At the HSE06 on r2SCAN+rVV10 geometries level, wurtzite AgI, 180° domain wall, (11-20) wall plane (the armchair inversion boundary, at -3% biaxial strain across the polar axis) (remark: not checked against measurements; the cell's two walls may interact; a lower form on the path isn't counted) shows a wall energy of 74 mJ/m² and a barrier for the whole wall to move one step of 50.6 mJ/m².

According to LDA on r2SCAN+rVV10 geometries, wurtzite Al0.833Ga0.167N, 180° domain wall, (21-30) wall plane (an IDB* with a kink every 2½ cells, whose step moves those kinks, one random arrangement of 216 sites) (remark: not checked against measurements) has a wall energy of 323 mJ/m².

According to PBEsol, wurtzite MgS, 180° domain wall, (21-30) wall plane (an IDB* with a kink every 2½ cells, whose step moves those kinks) (remark: not checked against measurements) has a wall energy of 92.2 mJ/m², a barrier for the whole wall to move one step of 61.9 mJ/m² and a change in polarization across the wall of 108.2 μC/cm².

According to r2SCAN, the 180° domain wall on (31-40) in wurtzite ZnS (an IDB* with a kink every 3½ cells, whose step moves those kinks, at -4% biaxial strain across the polar axis) (remark: not checked against measurements) has a wall energy of 233 mJ/m², a barrier for the whole wall to move one step of 86.8 mJ/m² and a change in polarization across the wall of 142.8 μC/cm².

According to r2SCAN+rVV10, the 180° DW on (100) in o-ZrO2 (Pca21) (with the tetragonal pattern reversed and the polar layers in register, strained across the polar axis by 0% along a and -3% along b) (remark: not checked against measurements) has a wall energy of 152.4 mJ/m², a barrier for the whole wall to move one step (with oxygen crossing the cation plane) of 33.9 mJ/m², a field that removes the barrier for the whole wall to move at 0 K (with oxygen crossing the cation plane) of 3.2 MV/cm, a change in polarization across the wall (with oxygen crossing the cation plane) of 126.9 μC/cm² and an expansion across the wall of -4 pm.

At the PBEsol level, the 180° domain wall on (10-10) in R3c LiTaO3 (the X wall, at -1% biaxial strain across the polar axis) (remark: not checked against measurements) shows a wall energy of 84.1 mJ/m², a barrier for the whole wall to move one step of 15.4 mJ/m² and a change in polarization across the wall of 122.2 μC/cm².

According to r2SCAN, the 180° domain wall on (010) in polar orthorhombic (Pca21) HfO2 (with the tetragonal pattern kept and the polar layers shifted by half a cell) (remark: not checked against measurements) has a wall energy of 377.2 mJ/m², a barrier for the whole wall to move one step (with oxygen staying in its cation tetrahedron) of 50.0 mJ/m² and a change in polarization across the wall (with oxygen staying in its cation tetrahedron) of 104.2 μC/cm².

At the LDA on r2SCAN+rVV10 geometries level, the 180° domain wall on (10-10) in wurtzite Al0.917Mg0.056Ta0.028N (the zigzag inversion boundary IDB*, one random arrangement of 216 sites) (remark: not checked against measurements) shows a wall energy of 244 mJ/m² and a mean barrier for the wall to move one step, held flat of 508 mJ/m².